Calculated properties

PBEsol+D3(BJ) run on Li2 Na1 S6 Se3 [No. 44] (remark: doubtful: it includes the strain energy of another functional's geometry) finished: mixing energy relative to NaLi2Se9 and NaLi2S9 in the Imm2 structure = 5.462 meV/atom